{"formula": "Ti5In4Ga", "sg": "P4/mmm", "xc": "PBEsol+DMFT at 600 K with a fixed double counting, paramagnetic", "paramagnet's gap by DMFT [eV]": 0.0, "mass enhancement by DMFT": 1.50, "electronic heat capacity coefficient γ by DMFT, per formula unit [mJ/(mol K²)]": 32.0, "largest instantaneous local moment along one axis by DMFT [μB]": 1.71, "paramagnet's largest lasting local moment along one axis by DMFT [μB]": 0.50}
{"formula": "BaNi2Sb4", "sg": "Fddd", "xc": "DFT (r2SCAN)", "volume [Å³/atom]": 27.4}
{"formula": "spinel CdCr2S4", "xc": "DFT (r2SCAN)", "density [g/cm³]": 4.21, "energy above competing phases [meV/atom]": -38, "cohesive energy [eV/atom]": 3.85, "experimental value": "density = 4.259 g/cm³ (spinel, theoretical density of fully dense material)"}
{"formula": "CsCrF4", "sg": "P-62m", "xc": "r2SCAN+U", "net moment [μB/atom]": 0.00}